Computed values

hexagonal Ra2CuAsF2 (No. 194) by GGA-PBEsol => density 7.42 g cm⁻³
orthorhombic Mg5Ga3 (No. 62) by r²SCAN => density 3.52 g cm⁻³, energy relative to the most stable decomposition products 46 meV atom⁻¹, E_coh 2.25 eV/atom, density of states at the Fermi level 0.35 per eV per atom
double perovskite dicesium sodium yttrium hexachloride by r²SCAN => density 3.16 g cm⁻³, energy relative to the most stable decomposition products -27 meV atom⁻¹, E_coh 3.91 eV/atom
rhombohedral Ca2PF (No. 166) by r²SCAN => density 2.59 g cm⁻³, E_coh 4.32 eV/atom
2H-tantalum(IV) telluride (No. 194) by r2SCAN+rVV10 => density 8.75 g cm⁻³, density of states at the Fermi level 0.46 per eV per atom [experiment: TaTe2 (C2/m): density 9.4 g/cm³]
cubic HfTiRu2 (No. 225) by r²SCAN => density 11.35 g cm⁻³, energy relative to the most stable decomposition products 35 meV atom⁻¹, E_coh 6.73 eV/atom, density of states at the Fermi level 0.16 per eV per atom
tetragonal Li2AuPS4 (No. 82) by r²SCAN => density 3.83 g cm⁻³, E_coh 3.44 eV/atom
B2 ScCu (No. 221) by GGA-PBEsol => density 5.45 g cm⁻³, density of states at the Fermi level 0.63 per eV per atom